Simulation summary

O_N-Ge_Al in aluminium nitride (AlN) (charge -1, spin 1/2, about C1 symmetry, nucleus: Al with 4 N at 1.87 to 1.90 Å, 5.04 Å from the atom with the most spin) was studied in DD-PBE0 on HSE06 geometries (remark: this charge is never the stable one), where its aluminum-27 nuclear quadrupole coupling eQV_zz/h equals 2.67 MHz and its Voronoi spin population of the atom equals 0.006 electrons.